B2GP-PLYP-D3(BJ)//ωB97X-D3(BJ) run on electron-impact dissociative attachment of SnHI3 gas forming SnI3 and H⁻ (remark: not checked against measurements) finished: thermochemical reaction threshold ΔE(0 K) = 2.03 eV
ωB97M-V//ωB97X-D3(BJ) run on gaseous AlCl(NEtMe)⁺, rearranged, cation of: chloro(ethylmethylamido)aluminium finished: lowest-energy spin multiplicity = 1
DD-PBE0 on HSE06 geometries run on 4H-SiC, B incorporated on the C sublattice (B_C), 4H polytype, charge +1, spin 1, on the quasi-cubic site of C, about Cs symmetry, nucleus: B with 4 Si at 1.93 to 2.01 Å, part of the defect and with the most spin (remark: the ground state is unsure) finished: isotropic hyperfine parameter a for ¹¹B = 5.27 MHz, axial part b of the boron-11 hyperfine tensor (where A∥ = a + 2b) = -9.54 MHz, C_Q(¹¹B) = -1.75 MHz, site spin magnetisation (Voronoi-cell integration) = 0.524 electrons
DD-PBE0 on HSE06 geometries run on alpha-Al2O3 (space group R-3c), Fe incorporated on the Al sublattice (Fe_Al), charge 0, spin 5/2, about C3 symmetry, nucleus: Al with 6 O at 1.85 to 1.97 Å, 2.82 Å from the atom with the most spin, mean of 3 alike finished: ²⁷Al nuclear quadrupole coupling constant (NQCC) = 1.99 MHz, site spin magnetisation (Voronoi-cell integration) = -0.001 electrons
HSE06 on r2SCAN geometries run on amorphous In-Ga-Zn oxide (In:Ga:Zn = 10:1:1), In atom (bonded to 6 O; 3.62 Å from the defect) at interstitial H (charge -1; as H on metal; nearest metals In at 1.8 Å, In at 2.0 Å, Ga at 3.2 Å, In at 3.3 Å and Zn at 3.5 Å) (remark: such values missed their lab check, which had only other elements; a learned potential made the glass; usually not the lowest form at this charge) finished: C_Q (e²qQ/h) of ¹¹⁵In = 204 MHz
r2SCAN+rVV10 run on Ti-doped m-Hf0.5Zr0.5O2 (P21/c), 25 cat% Ti, σ = 0, single SQS configuration, Hf12Zr12Ti8O64 finished: mass density ρ = 7.220 g/cc, ω_eff of the polar phonons = 331 cm⁻¹
r2SCAN run on cubic Cu (space group Fm-3m), substitutional-interstitial Si-B pair (Si on the Cu site), supercell: 108 sites, separation: 1.97 Å, shared host neighbors: none, Cu neighbors of B: 5 finished: V_rel(pair) − ΣV_rel(isolated defects) = 0.8 Å3, largest shift in position of any host atom = 0.18 angstrom, Si Bader charge = 0.64 e, d_min(Si-Cu) = 2.35 angstrom, Si off-site displacement = 0.38 angstrom, B Bader charge = -0.78 e
TASK run on V_O + S near the interface of a-SiO2 on a-InGaZnO4 (model 2), in the amorphous InGaZnO4, 0.5 Å away from interface 2 (remark: one site in one model; shallow levels aren't counted) finished: only stable charge state within the gap of amorphous InGaZnO4 = 0.00 e